Calculated properties

a single Ta adatom at a close-packed step of Pt(100); r2SCAN+rVV10 (remark: the adatom is metastable, as it's lower once it enters or rearranges the surface); energy at the step's foot relative to the terrace: -0.512 eV
single In adatom at a type-A step edge (square microfacet) of Ni(111); RPBE; energy at the step's foot relative to the terrace: -0.478 eV
single Ti adatom at a type-A step edge (square microfacet) of Hf(0001); r2SCAN+rVV10 (remark: the slab's magnetism may be an artefact); energy at the step's foot relative to the terrace: -0.613 eV
a single Mg adatom at a B step (with a triangular microfacet) of Au(111); DFT (PBEsol); energy at the step's foot relative to the terrace: -0.640 eV
Zn/Zn(0001), single adatom at an A-type step; DFT (PBEsol); energy at the step's foot relative to the terrace: -0.854 eV
single Pd atom adsorbed at a close-packed step of Al(100); RPBE; energy at the step's foot relative to the terrace: -0.209 eV
a single Mn adatom at an A step (with a square microfacet) of Re(0001); RPBE (remark: functionals disagree on its spin); energy at the step's foot relative to the terrace: -0.825 eV
a single Ta adatom at a close-packed step of Ir(100); DFT (PBEsol); energy at the step's foot relative to the terrace: -0.388 eV
single Cr adatom at a type-A step edge (square microfacet) of Rh(111); RPBE; energy at the step's foot relative to the terrace: -0.885 eV
a single Ir adatom at a B step (with a triangular microfacet) of Os(0001); RPBE; energy at the step's foot relative to the terrace: -0.576 eV
one adsorbed antimony atom at a step with a triangular microfacet (B type) on the (0001) surface of titanium; DFT (PBEsol); energy at the step's foot relative to the terrace: -0.587 eV
single Hf adatom at a type-A step edge (square microfacet) of Cu(111); RPBE (remark: the adatom is metastable, as it's lower once it enters or rearranges the surface); energy at the step's foot relative to the terrace: -0.975 eV
one adsorbed hafnium atom at a step with a triangular microfacet (B type) on the (0001) surface of ruthenium; DFT (PBEsol); energy at the step's foot relative to the terrace: -0.775 eV
one adsorbed cobalt atom at a step with a triangular microfacet (B type) on the (111) surface of palladium; r2SCAN+rVV10 (remark: the adatom is metastable, as it's lower once it enters or rearranges the surface; the slab's magnetism may be an artefact); energy at the step's foot relative to the terrace: -0.852 eV
single Al atom adsorbed at a close-packed step of Nb(110); RPBE (remark: the slab's magnetism may be an artefact); energy at the step's foot relative to the terrace: -0.974 eV
single Mo atom adsorbed at a close-packed step of Ag(100); RPBE (remark: the adatom is metastable, as it's lower once it enters or rearranges the surface); energy at the step's foot relative to the terrace: -0.339 eV